## Y5Hf3As8 (R-3m)
DFT-LDA results
average DOS within approximately ±0.4 eV of the Fermi level: 0.320 states/eV per atom

## Ta3Ru4Al (P4/mmm, No. 123), Ge replacing Al, 1 in 4
GGA-PBEsol results
average DOS within approximately ±0.4 eV of the Fermi level: 0.612 states/eV per atom

## HfCoSn (P-62c, No. 190)
HSE results
average DOS within approximately ±0.4 eV of the Fermi level: 0.271 states/eV per atom

## AgInSn (F-43m), Cd substituting for In, 1 in 8
GGA-PBEsol results
remark: doubtful
average DOS within approximately ±0.4 eV of the Fermi level: 0.380 states/eV per atom

## MgGa5 (R32, No. 155), Ca replacing Mg, 25% Ca
DFT-LDA results
remark: doubtful
average DOS within approximately ±0.4 eV of the Fermi level: 0.368 states/eV per atom

## δ-Al3Ni2 (P-3m1, No. 164), Mo replacing Ni, 1 in 12
HSE results
average DOS within approximately ±0.4 eV of the Fermi level: 0.273 states/eV per atom

## HfPdAgAl (F-43m, No. 216), Ge replacing Al, 1 in 8
vdW-DF2 results
average DOS within approximately ±0.4 eV of the Fermi level: 0.379 states/eV per atom

## NiPt2AgCu4 (Pmm2)
r²SCAN results
average DOS within approximately ±0.4 eV of the Fermi level: 0.649 states/eV per atom
Hill shear modulus: 53.39 GPa
isotropic Young's modulus in the Voigt–Reuss–Hill (VRH) scheme: 145.8 GPa
excess enthalpy over a mechanical mixture of Pmm2 Ni3AgCu4 and Pmm2 Pt3AgCu4: -12.60 meV atom⁻¹
Poisson's ratio (Voigt–Reuss–Hill average): 0.365
vL (polycrystal): 4.427 km/s